Within HSE06, MnN2Si (Pna21, no. 33) is found to have a total magnetic moment per atom of 0.00 μ_B/atom.
CsN6Th2Zr3 (P-3m1, no. 164) was studied in r²SCAN+rVV10, where its total magnetic moment per atom equals 0.00 μ_B/atom.
Within r²SCAN, CdNi4Ti (F-43m, no. 216) is found to have a total magnetic moment per atom of 0.00 μ_B/atom.
GaIn3Sb4 (P-43m, no. 215) was studied in r²SCAN+rVV10, where its total magnetic moment per atom equals 0.00 μ_B/atom.
PbSn7Te8 (Pmmm, no. 47) was studied in r²SCAN+rVV10, where its total magnetic moment per atom equals 0.00 μ_B/atom.
Within r²SCAN+U, Ca2CrO6Ti (P21/c, no. 14) is found to have a total magnetic moment per atom of 0.20 μ_B/atom.
Lu2MgHfO6 (P21/c) was studied in r²SCAN, where its total magnetic moment per atom equals 0.00 μ_B/atom.
Co5O14Si2Ta2 (P-1, no. 2) was studied in r²SCAN+U+rVV10, where its total magnetic moment per atom equals 0.00 μ_B/atom.
Lu4Al2C5 (P-1) was studied in r²SCAN, where its total magnetic moment per atom equals 0.00 μ_B/atom.
Within r²SCAN, Co4InNb (F-43m, no. 216) is found to have a total magnetic moment per atom of 1.01 μ_B/atom.
Ir3ScTi2 (C2/m, no. 12) was studied in PBEsol, where its total magnetic moment per atom equals 0.00 μ_B/atom.
Ca3LiMg3S7SeY (R3m, no. 160) was studied in r²SCAN, where its total magnetic moment per atom equals 0.00 μ_B/atom.
Hg2SbF6 (P-1) was studied in r²SCAN+rVV10, where its total magnetic moment per atom equals 0.00 μ_B/atom.
Within PBEsol, BaGe2 (Pnma, no. 62) is found to have a total magnetic moment per atom of 0.00 μ_B/atom.
Within r²SCAN+rVV10, CdCu2S4Sn (I-4, no. 82) is found to have a total magnetic moment per atom of 0.00 μ_B/atom.
Within HSE06, CHfO32Sc7V7 (Cm, no. 8) is found to have a total magnetic moment per atom of 0.00 μ_B/atom.